WMoSe3Te (space group P-3m1), Bi substituting for Te, 1 in 8
functional: r²SCAN+rVV10
remark: doubtful: the moment doesn't fit the electron count, so bands are partly filled on this k-mesh
net spin magnetic moment per cell: 0.875 Bohr magnetons
highest spin moment of any atom: 0.100 Bohr magnetons

trigonal intermetallic Au5Cu3Sn8 (space group P3m1), Pb on the Sn site (PbSn) (site 6 of 8), 1-in-24 replacement
functional: PET-MAD-S 1.6 (machine-learned potential)
substitutional energy: 0.1 eV

orthorhombic niobium tungsten chromium nitride (Nb4WCr3N4) (space group Amm2)
functional: BEEF-vdW
density of states within about 0.4 eV of the Fermi energy: 0.378 states/eV per atom

tetragonal intermetallic Mn3Co (space group P4/mmm), (110) surface, 3.9 Å thin film
functional: MEAM (force field)
E_surf: 1.5 J m⁻²

tetragonal molybdenum cobalt silicide (MoCo3Si5) (space group I-4m2), neutral interstitial Co (Co_i), 36-atom cell, chemical potentials of the pure elements
functional: optPBE-vdW
remark: doubtful: it includes the strain energy of another functional's geometry
formation energy: 0.0 eV

monoclinic intermetallic Zr3FeCu (space group C2/m), (100) surface, 15.7 Å thin film
functional: HSE06
remark: doubtful: it includes the strain energy of another functional's geometry
E_surf: 1.8 J m⁻²

tetragonal intermetallic Y4AgIn (space group P4/mmm), (110) surface, 10.0 Å thin film
functional: HSE06
density of states within about 0.2 eV of the Fermi energy: 0.919 states/eV per atom

rhombohedral intermetallic BaAg2Al (space group R-3m), (11-20) surface, 11.4 Å thin film
functional: PBEsol
WF: 3.4 eV

monoclinic titanium ruthenium oxide (TiRuO3) (space group P21/m), (100) surface, 10.4 Å thin film
functional: r²SCAN
calculated Eg^dir: 0.208 eV

tetragonal zirconium titanium niobium nitride (ZrTi2Nb2N5) (space group I4mm), (110) surface, 8.7 Å thin film
functional: r²SCAN
nearest-neighbor distance averaged over all atoms: 2.104 Å
film thickness (nucleus to nucleus): 7.135 Å
shortest interatomic distance: 1.955 Å

trigonal magnesium yttrium platinum silicide (MgYPt2Si2) (space group P-3m1), (11-20) surface, 10.5 Å thin film
functional: PBEsol
calculated band-gap energy: 0.0 eV

Ta4In (space group I4/m), (001) surface, 6.9 Å film
functional: r²SCAN-L
WF: 3.7 eV

triclinic ordered PtSe0.125S0.875 (space group P1)
functional: r²SCAN
CBM effective mass: 0.69 m_0

Zr3CuAl3Ge2 (space group P-62m), neutral Ge vacancy, 27-atom cell
functional: PBEsol
density of states within about 0.4 eV of the Fermi energy: 0.554 states/eV per atom

monoclinic intermetallic Fe3PtNi8 (space group P2/m)
functional: WC
density of states within about 0.4 eV of the Fermi energy: 0.841 states/eV per atom
spin polarization near the Fermi level: -58.23 %
highest spin moment of any atom: 2.900 Bohr magnetons

chalcopyrite CuBSe2, (110) surface, 7.4 Å thin film
functional: LDA
ionization energy: 5.3 eV